| compound | space group | theory | result |
|---|---|---|---|
| Er$_3$NiSi$_3$ | C2/m | DFT-r2SCAN | mean Bader charge (Er) 1.46 e; mean Bader charge (Ni) -0.72 e; mean Bader charge (Si) -1.22 e |
| GaVI$_4$ | P2/m | r²SCAN+U+rVV10 | states at the Fermi level per eV per atom of its element (Ga 4s) 0.49; states at the Fermi level per eV per atom of its element (Ga 4p) 0.011; states at the Fermi level per eV per atom of its element (V 3d) 0.17; states at the Fermi level per eV per atom of its element (I 5p) 0.18 |
| telluropalladinite (Pd$_9$Te$_4$) | - | DFT-r2SCAN | absorption of a small sphere in water (400 to 700 nm) 21 μm²/μm³; absorption of a small sphere in water (700 to 1350 nm) 4.5 μm²/μm³ |
| Sc$_3$GaTe$_2$ | C2/m | DFT-r2SCAN | shear modulus 38.0 GPa; Young's modulus 95.1 GPa; Poisson ratio 0.25; density 5.24 g/cm³; hydrostatic bulk modulus 64.2 GPa; universal anisotropy index 0.71 |